First-principles data

HSE06 on r2SCAN+rVV10 geometries gives (Ga, Gd) co-doped layered hexagonal AlN with 12.5% Ga and 12.5% Gd on the cation sites, layers held flat (stress-free, Al36Ga6Gd6N48 SQS supercell, one configuration) (remark: this method missed its lab check; 4f levels left out) a calculated band gap (counting any defect levels) of 3.38 eV.
HSE06 hybrid DFT gives P42/nmc ZrO2 with Se replacing 3.12% of the anions (supercell of Zr32O62Se2, σij = 0 for all components) (remark: not checked against measurements; the tetragonal cell is distorted, and is tetragonal only on average) a calculated band gap (counting any defect levels) of 3.49 eV.
HSE06 on r2SCAN+rVV10 geometries gives a perovskite-type SrZrO3/BaZrO3 superlattice with (111) interfaces (1 and 1 cation planes in turn, stress-free, space group Pmn21) (remark: not checked against measurements) a calculated band gap of 5.12 eV.
r2SCAN meta-GGA predicts that polar o-ZrO2 with 6.25% of the cations replaced by Er and 1.56% of the O sites left vacant as compensation (coherent with the (001) plane of the polar phase at +2% biaxial strain, in its own most stable orientation, one SQS supercell (Zr30Er2O63)) (remark: not checked against measurements; 4f levels left out) has a calculated band gap (counting any defect levels) of 3.84 eV.
HSE06 on r2SCAN+rVV10 geometries predicts that Ba-doped antipolar orthorhombic Pbca Hf0.5Zr0.5O2 with 3.12% Ba on the cation sites and 1.56% charge-compensating O vacancies on the O sites (coherent with the (001) plane of the polar phase at -2% biaxial strain, in its own most stable orientation, one SQS supercell (Zr16Hf15BaO63)) (remark: not checked against measurements) has a calculated band gap (counting any defect levels) of 5.53 eV.
HSE06 on r2SCAN+rVV10 geometries predicts that Sn4Ba5O13 [I4/mmm] has a calculated band gap of 3.02 eV.
HSE06 on r2SCAN+rVV10 geometries gives Mg-W co-doped wurtzite AlN with 12.5% Mg and 4.17% W on the cation sites (fully relaxed, one Al40Mg6W2N48 SQS, lowest unconstrained polarization switching pathway found for 48 f.u.) a calculated band gap (at the transition state) of 2.40 eV.
HSE06 on r2SCAN+rVV10 geometries gives (Mg, Zr) co-doped layered hexagonal AlN with 16.7% Mg and 16.7% Zr on the cation sites, layers held flat (εxx = εyy = +3% referred to the wurtzite phase's (0001) plane, one SQS realization, Al32Mg8Zr8N48) (remark: this method missed its lab check) a calculated band gap (counting any defect levels) of 1.75 eV.
HSE06 on r2SCAN+rVV10 geometries predicts that polar o-Hf0.5Zr0.5O2 with 12.5% of the cations replaced by Eu and 3.12% of the O sites left vacant as compensation (σ = 0, Hf14Zr14Eu4O62 SQS (one configuration), homogeneous P reversal through Pbcm, O anions traversing the metal planes) (remark: 4f levels left out) has a calculated band gap (at the transition state) of 4.78 eV.
HSE06 on r2SCAN+rVV10 geometries gives layered hexagonal (held flat) GaN with Li on 4.17% of the cation sites and Si on 8.33% of the cation sites (stress-free, one quasi-random Ga42Si4Li2N48 cell) (remark: this method missed its lab check) a calculated band gap (counting any defect levels) of 2.67 eV.
HSE06 on r2SCAN+rVV10 geometries gives a (100) superlattice of anatase TiO2 and GeO2 (2 and 1 cation planes in turn, stress-free, space group Imma) (remark: not checked against measurements) a calculated band gap of 4.07 eV.
DD-PBE0 on r2SCAN+rVV10 geometries predicts that rock-salt MgO with 4 Ga for Mg and 2 Mg vacancies per 16 formula units (lowest-energy config. found, stress = 0, SG C2/m) (remark: not checked against measurements) has a calculated band gap of 6.71 eV.
DFT-LDA gives monolayer AlInSeTe2 in the α-In2Se3 structure (bottom to top: Te-Al-Se-In-Te) (polar form: fourfold metal down, structure: reversed, fourfold metal up, lattice of the polar form) (remark: not checked against measurements) a calculated band gap of 1.15 eV.
r2SCAN+rVV10 predicts that rutile TiO2 with 1 In for Ti and 1 F for O in 16 formula units (lowest arrangement found, stress-free, space group Cm) (remark: not checked against measurements) has a calculated band gap of 2.31 eV.
GGA-PBEsol predicts that wurtzite ZnO with Al on 4.17% of the cation sites and compensating vacancies on 2.08% of the cation sites (stress-free, one quasi-random Zn45Al2O48 cell) (remark: the same calculation in HSE06 missed its lab check) has a calculated band gap (counting any defect levels) of 0.53 eV.
HSE06 on r2SCAN+rVV10 geometries predicts that polar o-Hf0.5Zr0.5O2 with 12.5% of the cations replaced by Tb and 3.12% of the O sites left vacant as compensation (σ = 0, Hf14Zr14Tb4O62 SQS (one configuration), homogeneous P reversal through Pbcm, O anions traversing the metal planes) (remark: 4f levels left out) has a calculated band gap (at the transition state) of 4.79 eV.
HSE06 on r2SCAN+rVV10 geometries gives antipolar o-ZrO2 (Pbca) doped with 3.12 cat.% Sc and with Cl on 1.56% of the anion sites (stress-free, Zr31ScO63Cl SQS supercell, one configuration) (remark: not checked against measurements) a calculated band gap (counting any defect levels) of 5.42 eV.
rev-vdW-DF2 with spin-orbit coupling gives a bilayer of H-WSeTe (Se-W-Te from the bottom) on H-WSeTe (Te-W-Se from the bottom) in AbA BcB stacking (stacking notation starts at the bottom, capitals mark anions) (remark: not checked against measurements) a calculated band gap of 0.67 eV.
GGA-PBEsol gives Na-doped antipolar orthorhombic Pbca Hf0.5Zr0.5O2 with 6.25% Na on the cation sites and 4.69% charge-compensating O vacancies on the O sites (stress-free, Hf15Zr15Na2O61 SQS supercell, one configuration) (remark: not checked against measurements) a calculated band gap (counting any defect levels) of 3.75 eV.
HSE06 on r2SCAN+rVV10 geometries gives polar orthorhombic (Pca21) Hf0.5Zr0.5O2 with Ca on 6.25% of the cation sites and compensating vacancies on 3.12% of the O sites ((111) film at +2% biaxial strain, one quasi-random Hf15Zr15Ca2O62 cell, uniform polarization reversal with oxygen crossing the cation planes, through Pbcm) a calculated band gap (at the transition state) of 4.93 eV.
HSE06 on r2SCAN+rVV10 geometries gives polar orthorhombic (Pca21) HfO2 with Gd on 6.25% of the cation sites and compensating vacancies on 1.56% of the O sites ((111) film at +1% biaxial strain, one quasi-random Hf30Gd2O63 cell, uniform polarization reversal through the tetragonal structure) (remark: 4f levels left out) a calculated band gap (at the transition state) of 5.23 eV.
HSE06 on r2SCAN+rVV10 geometries predicts that ZrO2:(La,F) in the polar Pca2₁ phase, 6.25% cation-site La and 3.12% anion-site F (σ = 0, Zr30La2O62F2 SQS (one configuration), homogeneous P reversal through Pbcm, O anions traversing the metal planes) has a calculated band gap (at the transition state) of 5.44 eV.
r2SCAN+rVV10 gives rutile TiO2 with 1 Ti replaced by Ga and 1 by Sb in a supercell of 16 formula units (lowest-energy supercell configuration found, free of stress, orthorhombic Fmm2) (remark: not checked against measurements) a calculated band gap of 2.18 eV.
GGA-PBEsol predicts that layered hexagonal (held flat) GaN with Cr on 25% of the cation sites (stress-free, one quasi-random Ga36Cr12N48 cell) (remark: the same calculation in HSE06 missed its lab check; an electronic state is unsure) has a calculated band gap (counting any defect levels) of 0.00 eV.
HSE06 on r2SCAN+rVV10 geometries predicts that rock-salt Al0.75Sc0.25N co-doped with 4.17 at.% Ca and 4.17 at.% Si (cation basis) (stress-free, Al32Sc12Si2Ca2N48 SQS supercell, one configuration) (remark: this method missed its lab check) has a calculated band gap (counting any defect levels) of 2.58 eV.
GGA-PBEsol gives rock salt GaN with Sr on 4.17% of the cation sites and Zr on 4.17% of the cation sites (stress-free, one quasi-random Ga44Sr2Zr2N48 cell) (remark: the same calculation in HSE06 missed its lab check) a calculated band gap (counting any defect levels) of 0.54 eV.
HSE06 on r2SCAN+rVV10 geometries predicts that P21/c ZrO2 with 6.25% of the cations replaced by Nd, charge-balanced by O vacancies at 1.56% site concentration (coherent with the (111) plane of the polar phase at +2% biaxial strain, in its own most stable orientation, one SQS supercell (Zr30Nd2O63)) (remark: not checked against measurements; 4f levels left out) has a calculated band gap (counting any defect levels) of 5.00 eV.
HSE06 on r2SCAN+rVV10 geometries gives a bilayer of GaSe-type Ga2SSe (S-Ga-Ga-Se from the bottom) on ZrS2 in AbC BccB stacking (atomic planes listed from the bottom, A/B/C for anions, layers strained to share one in-plane unit cell) (remark: not checked against measurements) a calculated band gap of 1.46 eV.
HSE06 on r2SCAN+rVV10 geometries gives antipolar orthorhombic (Pbca) ZrO2 with Se on 6.25% of the anion sites (supercell of Zr32O60Se4, σij = 0 for all components) (remark: not checked against measurements) a calculated band gap (counting any defect levels) of 3.02 eV.
r2SCAN meta-GGA gives (Zn, Ti) co-doped layered hexagonal AlN with 8.33% Zn and 8.33% Ti on the cation sites, layers held flat (εxx = εyy = -2% referred to the wurtzite phase's (0001) plane, one SQS realization, Al40Zn4Ti4N48) (remark: the same calculation in HSE06 missed its lab check) a calculated band gap (counting any defect levels) of 1.52 eV.
HSE06 on r2SCAN+rVV10 geometries predicts that the perovskite modification of KNbO3 ((110) film, -2% biaxial strain, Amm2) (remark: not checked against measurements) has a calculated band gap of 3.30 eV.
HSE06 on r2SCAN+rVV10 geometries gives wurtzite-type Al0.75Sc0.25N containing O at 6.25% of anion sites and charge-balancing cation vacancies at 2.08% of cation sites ((0001) layer, +1% biaxial strain, one quasi-random Al35Sc12N45O3 structure, lowest polarization-inversion path found with no constraint on the path, 48 formula units) a calculated band gap (at the transition state) of 4.18 eV.